At the RPBE level, substitutional Ti on the Al site (Ti(Al)) in Ni₂Al₃ in P3̄m1, no. 164 (Al 1a site) (remark: not checked against measurements) shows a formation energy relative to that of Ti's most stable site (extreme Ni-rich limit, where a native defect costs no energy) of 0.23 eV, a formation energy relative to that of Ti's most stable site (extreme Al-rich limit, where a native defect costs no energy) of 0.83 eV and a formation energy relative to that of Ti's most stable site (chemical potentials midway between their two extremes) of 0.53 eV.